Calculated properties

formula & symmetry & system & functional & remark & result \\
\hline
4H-silicon carbide & - & B–Mg defect pair (B$_{\mathrm{Si}}$–Mg$_{\mathrm{Si}}$), on the quasi-cubic site of Si and the quasi-cubic site of Si, net spin 2 μB at charge -1 and 1 μB at charge -2 & DD-r2SCAN & the spin is unsure; such values missed their lab check & emission width at 0 K (electron capture at charge -1) 0.42 eV; emission width at 0 K (hole capture at charge -2) 0.35 eV \\
C (carbon) & Fd$\bar{3}$m & substitutional Se atom, net spin 1 μB at charge +1 and 0 μB at charge 0 & DD-r2SCAN & such values missed their lab check & emission width at 0 K (electron capture at charge +1) 0.31 eV; emission width at 0 K (hole capture at charge 0) 0.34 eV \\